{"compound": "the aqueous cleavage of the Si-Si bond of SiH3-SiH3 (a cluster model of silicon) by OH⁻", "system": "6 further explicit waters, etchant at 1 mol/L, associative path", "method": "LC-ωPBE-D3(BJ)/SMD//B3LYP-D4", "remark": "this method missed its lab check; the change with temperature is unreliable", "per-bond log10 TST rate (rate in s⁻¹) for 1 M etchant at T = 80 °C": 3.0}